DFT results

## bare W(110), reaction HfCp(NMe2)3 → C11H22HfN3* + H* (by C-H scission; HfCp(NMe2)3 = (cyclopentadienyl)tris(dimethylamido)hafnium) at a full inhibitor layer of HCOOH (bound by HCOOH → CHO2* + ½ H2; 7.4 per nm²), less one molecule per cell,, 1.48 nm² cell
rev-vdW-DF2//r2SCAN+rVV10 results
remark: not checked against measurements
transition-state energy (relative to the separated reactants): 0.19 eV
activation barrier (from the adsorbed state): 1.05 eV
shift of the transition-state energy by the inhibitor (inhibited less uninhibited surface, each at its best site): 2.86 eV

## pristine Pt(111), reaction Ru(chd)(CO)3 → Ru(chd)(CO)2* + CO* (Ru(chd)(CO)3 = tricarbonyl(1,3-cyclohexadiene)ruthenium), 1.07 nm² supercell
optB88-vdW//r2SCAN+rVV10 results
remark: r2SCAN+rVV10 missed its lab check on barriers; a lower path may exist; its electronic state is in doubt
transition-state energy (relative to the separated reactants): -2.68 eV

## amorphous Al2O3 with 7.2 OH per nm², reaction Mo(CO)6 → Mo(CO)5* + CO at a full inhibitor layer of ethanol (bound by EtOH + OH* → C2H5O* + H2O; 5.4 per nm²), 1.11 nm² cell
r2SCAN+rVV10 results
remark: not checked against measurements; a higher saddle may lie on the way; a surface atom is drawn up, over an unknown barrier; an unconfirmed saddle; one patch of a glass that a learned potential made; the slab has a lower form
transition-state energy (relative to the separated reactants): 2.28 eV
activation barrier (from the adsorbed state): 2.86 eV

## amorphous SiO2 with 4.1 OH per nm², reaction O-[C5H13O2Si]* + HfCl4 → O-HfCl3* + [C5H13O2Si]Cl at a full inhibitor layer of trimethoxy(propyl)silane (bound by Si(nPr)(OMe)3 + H* → SiC5H13O2* + CH4O; 2.8 per nm²), less one molecule per cell,, 1.45 nm² cell
optB88-vdW//r2SCAN+rVV10 results
remark: not checked against measurements; an unconfirmed saddle; one patch of a glass that a learned potential made; the slab has a lower form
transition-state energy (relative to the separated reactants): 0.82 eV
activation barrier (from the adsorbed state): 2.15 eV

## amorphous HfO2 film surface with an areal OH density of 6.7/nm², reaction O-[C4H12NSi]* + Hf(OtBu)4 → O-Hf(OtBu)3* + [C4H12NSi]OtBu (Hf(OtBu)4 = tetrakis(tert-butoxo)hafnium) at a full inhibitor layer of bis(dimethylamino)dimethylsilane (bound by SiMe2(NMe2)2 + H* → SiC4H12N* + C2H7N; 1.7 per nm²), less one molecule per cell,, 1.19 nm² supercell
r2SCAN+rVV10 results
remark: not checked against measurements; from a constrained structure, not a true saddle; one patch of a glass that a learned potential made
transition-state energy (relative to the separated reactants): -0.13 eV

## GeSe2 in non-crystalline form, reaction Se-Se + HF → Se-F + H-Se of one molecule with one Se-Se bond, mean from a sample of 2 typical bonds
r2SCAN on r2SCAN+rVV10 geometries results
remark: barely checked against measurements; a learned potential made the glass; probably about 0.2 eV too low, to judge by coupled cluster on molecules; many such bonds gave no path; at some sites the attacked bond doesn't fully break; at some sites a higher saddle may lie on the way
transition-state energy (relative to the free gas and the empty glass): 1.98 eV
activation barrier (from the molecule's lowest state beside the bond): 2.26 eV

## pristine Mo(110), reaction MoO2Cl2 → MoO2Cl* + Cl* at a full inhibitor layer of butylphosphonic acid (bound by BuPO3H2 → PC4H10O3* + ½ H2; 5.9 per nm²), less one molecule per cell,, 1.54 nm² supercell
r2SCAN+rVV10 results
remark: not checked against measurements; the reference layer relaxed to a lower form; the top may be a constrained point on the way into the layer
transition-state energy (relative to the separated reactants): 0.23 eV

## clean (100) surface of TiN, reaction [C5H7O2]* + TiCl4 → Cl* + [C5H7O2]TiCl3* at a full inhibitor layer of acetylacetone (enol) (bound by Hacac → C5H7O2* + ½ H2; 3.4 per nm²), less one molecule per cell,, 1.78 nm² supercell
optB88-vdW//r2SCAN+rVV10 results
remark: not checked against measurements; from a constrained structure, not a true saddle
transition-state energy (relative to the separated reactants): -0.70 eV